First-principles data

H interstitial near the amorphous HfO$_{2}$/monolayer WS$_{2}$ interface, amorphous HfO$_{2}$ layer, 5.6 Å away from interface 2, bonded to 1 oxygen when the charge is +1 and to 3 hafnium when it is -1
functional: HSE06+D3(BJ)
remark: one site in one model; the H stays a proton, with its electrons on the stack's own atoms; this method missed its lab check
isotropic Hf-177 hyperfine coupling of the atom with the most spin (charge state 0): 55.5 MHz